DFT results

* wurtzite-structure GaN containing 12.5 at.% beryllium and 12.5 at.% silicon relative to total cations, 0 GPa, one Ga36Be6Si6N48 quasirandom supercell, spatially uniform +P to −P switching through P6_3/mmc: HSE06 on r2SCAN+rVV10 geometries calculated VBM–CBM gap (at the transition state) 2.7 eV
* the aqueous cleavage of the Al-F bond of AlF2(H2O)3-F by HF, 3 further explicit waters, etchant at 1 mol/L, a path on which the metal first binds the new group: PBE0-D3(BJ)/SMD//B3LYP-D4 (remark: this method missed its lab check) G(product complex) − G(separated reactants) at 25 °C -9.3 kJ/mol
* o-hafnium(IV) oxide [Pca21], carbon incorporated on the oxygen sublattice, 3-coordinate O site, mean O–Hf bond length 2.10 Å, spin-only moments 0 μB (charge 0) and 1 μB (charge -1), charge -1 in a higher-lying local minimum: DFT (r2SCAN) (remark: a lower electronic state was found; from an extrapolated curve; such values missed their lab check) reorganization energy in charge state -1, from the optimized geometry of charge state 0 3.26 eV
* monoclinic zirconium(IV) oxide, complex formed by titanium incorporated on the zirconium sublattice and scandium incorporated on the zirconium sublattice, charge 0, spin 1/2, about C1 symmetry, nucleus: Ti with 7 O at 1.81 to 2.44 Å, part of the defect, 4.21 Å from the atom with the most spin: r2SCAN on HSE06 geometries (remark: a lower, rearranged state exists) spin density integrated over the atom's Voronoi cell -0.002 electrons
* bare Rh(111), Co atom (bonded to 3 C and Co, and to Rh of the surface) of intact adsorbed dicobalt hexacarbonyl tert-butylacetylene, coverage 1.01 per nm²: r2SCAN on r2SCAN+rVV10 geometries (remark: partly dissociated, with a bond stretched by over 18%; at best metastable, as a reacted form is lower) Co Bader charge (ground state) 0.49 e, final-state partial charge on Co from Bader analysis, including the charge of the core hole 0.35 e, extra electrons in the adsorbate's Bader volumes with the core hole relative to the ground state (overestimate of charge transfer) 0.99
* amorphous In-Ga oxide (In:Ga = 1:5), Ga atom (bonded to 5 O at 1.90 to 1.98 Å), defect-free, quenched sample 5: DFT (r2SCAN) (remark: such values missed their lab check; a learned potential made the glass) ⁷¹Ga quadrupolar coupling constant C_Q -12.1 MHz, asymmetry ηQ of the quadrupole coupling tensor 0.61
* (0001)-oriented wurtzite Al0.86Sc0.14N between shorted (111)-oriented tantalum electrodes, thickness 8 cation layers, zigzag-chain ordering of the minority cation, bcc-Ta strained to the film's in-plane lattice, single domain, abrupt interfaces: RPBE on r2SCAN+rVV10 geometries (remark: not checked against measurements; an electrode reconstructed) internal electric field along the film normal (positive along the polarization) -0.4 MV/cm
* aqueous reaction H3PO4 + [SiF3(OAl(OH)3)]⁻ → SiF3(OP(O)(OH)2) + [Al(OH)4]⁻, undissociated solutes at 1 mol L⁻¹ in pure water, no explicit solvent molecules: LC-ωPBE-D3(BJ)/SMD//B3LYP-D4 (remark: checked against only a few measurements) reaction free energy at 25 °C 65.9 kJ/mol